DFT results

[HSE12] ZrTiSe2Te2, sheet: ionization potential (IP) = 5.00 eV
[DFT-r2SCAN] InGa4AlSb6 [Cm], (010) surface, 6.5 Å film: ionization potential (IP) = 5.22 eV
[HSE12s+SOC] orthorhombic Cd2 Mg2 S5 Zn1 [Imm2, No. 44], (100) slab, film 8.0 angstroms in thickness: ionization potential (IP) = 6.82 eV
[DFT-r2SCAN] tetragonal Bi1 In1 Pd2 Ti2 [I-42d, No. 122], (110) slab, film 4.4 angstroms in thickness: ionization potential (IP) = 4.09 eV
[HSE06@PBE] LaSO [Cmce], (110) surface, 8.0 Å film: ionization potential (IP) = 4.38 eV
[DFT-PBEsol] trigonal Bi1 Br6 Cd1 Cs1 [P312, No. 149], (11-20) slab, film 10.9 angstroms in thickness: ionization potential (IP) = 6.67 eV
[HSEsol] Br1 La1 O1, (101)-oriented film, film thickness ~14 Å: ionization potential (IP) = 5.02 eV
[DFT-r2SCAN] trigonal Cl6 Na1 Rb2 Rh1 [P-3m1, No. 164], (10-10) slab, film 12.0 angstroms in thickness: ionization potential (IP) = 5.61 eV
[MS1] monoclinic Br2 Nb1 Se2 [C2/m, No. 12], ultrathin sheet, 1 layer thick: ionization potential (IP) = 5.44 eV
[DFT-HSE06] hexagonal Mo1 Te2 [P6_3mc, No. 186], ultrathin sheet, 1 layer thick: ionization potential (IP) = 5.22 eV [experimental value: Mo1 Te2 (P63/mmc): ionisation energy = 4.9 eV ((0001) face, photoemission)]
[MS0] monoclinic Cd1 P1 Sb1 [C2, No. 5], (100) slab, film 4.4 angstroms in thickness: ionization potential (IP) = 4.68 eV
[DFT-HSE06] Br6 Ge2 Pb1, neutral Br monovacancy (V_Br) (next to 2 Ge and 1 Pb) in a sheet, supercell of 27 atoms: ionization potential (IP) = 5.08 eV